| Compound | Symmetry | System | Functional | Remark | Result |
|---|---|---|---|---|---|
| clean RuAl(110) surface | - | ordered monolayer of the carboxylic acid C13H26O2 (R-COOH → RCOO* + ½ H2, R = dodecyl), 2-molecule cell, 5.32 molecules/nm² | rev-vdW-DF2 | not checked against measurements; r2SCAN+rVV10's magnetism here may be an artefact | energy of reaction per attached molecule starting from the unfunctionalised substrate and the gas (negative if downhill) -2.30 eV; monolayer formation energy per unit area from the uncoated surface and the gas (negative if favourable) -12.2 eV/nm²; work function of the bare surface 4.94 eV |
| amorphous Ga-Zn oxide (Ga:Zn = 2:1) | - | O atom (neighbours Ga at 1.85 Å (which has 4 O), Ga at 1.86 Å (4 O), Ga at 1.98 Å (4 O)), defect-free, quenched sample 7, 1 eV broadening, energy scale calibrated to ZnO's measured peak | r2SCAN with a full core hole | not checked against measurements; a learned potential made the glass | oxygen K-edge photoabsorption cross section at peak 1 of 3 1.19 Mb; O K-edge XANES peak height (absolute cross section, 2nd of 3 peaks) 0.99 Mb; O K-edge NEXAFS cross section at the 3rd of 3 maxima 0.33 Mb |
| AlN(101̄0) with OH and H coadsorbed one per site on all first-layer Al and N atoms respectively | - | band of the bend of OH bonded to Al and Hf (the higher in wavenumber of 2 such; one mode per cell) at the reacting site after the step O-H* + HfCl4 → O-HfCl3* + HCl, cell area 0.9 nm² | r2SCAN+rVV10 | the product may have lower forms | harmonic frequency ω 1064 cm⁻¹; harmonic wavenumber with deuterium substituted for hydrogen 800 cm⁻¹ |
| copper | Fm3̄m | ordered alloy with Mg on 1 of 16 Cu sites, Cu₁₅Mg, neutral, Im-3m symmetry | r2SCAN | good to about 1 Å³ | volume difference from the pure host crystal per magnesium atom 5.5 Å^3 |